DFT results

RPBE predicts that Ru (space group Fm3̄m, #225) (tensile loading in the [210] direction, uniaxial stress state) (remark: not checked against measurements; in r2SCAN an instability sets in before the peak) has an ε_eng at peak tensile stress of 16 %.
DFT (PBEsol) predicts that RhAl (space group Pm-3m) (in tension along [110], other stresses relaxed) (remark: not checked against measurements; in r2SCAN an instability sets in before the peak) has an ε_eng at peak tensile stress of 25 %.
RPBE gives BaF₂ (space group Fm3̄m, #225) (cubic fluorite phase, [100] tensile loading, zero lateral and shear stresses) (remark: not checked against measurements; in r2SCAN an instability sets in before the peak) an ε_eng at peak tensile stress of 47.5 %.